formula & space group & method & remark & result \\
\hline
AlGa$_2$B$_2$P$_5$ & R3m, rhombohedral & PET-MAD-S 1.6 (machine-learned potential) & - & elastic stiffness constant C$_{44}$ 63.53 GPa; ν$_H$ 0.225; H$_V$ (empirical estimate) 10.74 GPa; polycrystalline longitudinal sound velocity 7.664 km/s; transverse acoustic velocity v$_T$ in polycrystalline form 4.565 km/s; Debye temperature Θ$_D$ from the average sound velocity 588.7 K \\
ThCs$_2$Cl$_6$ & Fm$\bar{3}$m, cubic & PET-OMat-S+D3(BJ) (machine-learned potential) & - & bulk modulus 10 GPa \\
PdCoFeV & Pmmm, orthorhombic & DFT (PBEsol) & doubtful & ρ 9.391 g/cm³; average nearest-neighbor distance 2.564 Å; lattice parameter a 3.595 Å; unit-cell parameter b 3.657 Å; unit cell dimension c 3.660 Å; avg. NN distance at the Pd site (12 neighbors) 2.572 Å \\
AgNi$_2$Pd$_4$Co & P4mm, tetragonal & MACE-MPA-0 (machine-learned potential) & without LO-TO splitting & highest Γ-point phonon frequency 220 cm⁻¹ \\